Calculated properties

With PBE+D3, we obtain for In₃Ga₅P₆AsSb in Cm (remark: doubtful: it includes the strain energy of another functional's geometry) a formation energy referenced to the Cm phases of In₈P₆AsSb and Ga₈P₆AsSb of 15.13 meV per atom.